Calculated properties

crystal, case, theory, remark, smallest-magnitude principal value of the ²⁹Si hyperfine tensor [MHz], median-magnitude eigenvalue of A(²⁹Si) [MHz], ²⁹Si A-tensor eigenvalue of greatest magnitude [MHz]
4H-silicon carbide, "pair made of As on the Si site and vanadium on the Si site, 4H polytype, charge +1, spin 1/2, on the hexagonal site of Si and the quasi-cubic site of Si, about Cs symmetry, nucleus: Si with 4 C at 1.87 to 1.89 Å, 3.11 Å from the atom with the most spin, mean of 2 alike", DFT-HSE06, the isotropic part lacks core polarization, -9.30, -9.86, -11.9
silicon-I, "pair made of a substitutional Se impurity and an O interstitial, charge +1, spin 1/2, about Cs symmetry, nucleus: Si with 1 O at 1.60 Å, 2 Si at 2.32 Å and 1 Se at 2.44 Å, 4.09 Å from the atom with the most spin", DFT-HSE06, probably depends on the cell's size; the isotropic part lacks core polarization, -6.92, -7.20, -24.5